Cl–Mn pair (neutral atoms, isolated), lowest-energy electronic solution found, classical scattering integral over the repulsive part of the pair potential, energy as ECM | scalar-relativistic Hartree-Fock (remark: not checked against measurements) | momentum-transfer cross section (at 100 eV) 3.25 Å² | momentum-transfer cross section (at 300 eV) 1.86 Å² | momentum-transfer cross section (at 1000 eV) 0.928 Å² | momentum-transfer cross section (at 3000 eV) 0.429 Å²
V–Ga pair (neutral atoms, isolated), lowest-energy electronic solution found, classical scattering integral over the repulsive part of the pair potential, energy as ECM | scalar-relativistic MP2 (remark: not checked against measurements; less sure, as one determinant describes the pair poorly; far from CCSD(T), as second order isn't enough) | momentum-transfer cross section (at 100 eV) 3.57 Å² | momentum-transfer cross section (at 300 eV) 2.15 Å² | momentum-transfer cross section (at 1000 eV) 1.09 Å² | momentum-transfer cross section (at 3000 eV) 0.564 Å²